Simulation summary

Within binary-encounter-Bethe (BEB) theory on G0W0 levels//ωB97X-D3(BJ), gaseous BPhCl2 (name: dichloro(phenyl)borane) (remark: not checked against measurements) is found to have an electron energy at the peak of the ionisation cross section of 71 eV.